{"formula": "ZnSi0.25Ge0.75N2", "sg": "Pna21, no. 33", "case": "random substitutional alloy", "xc": "r2SCAN", "mixing energy [meV/atom]": 4.8, "interaction parameter [eV per shared site]": 0.103, "density [g/cm³]": 5.81, "volume above Vegard's law [%]": 0.0}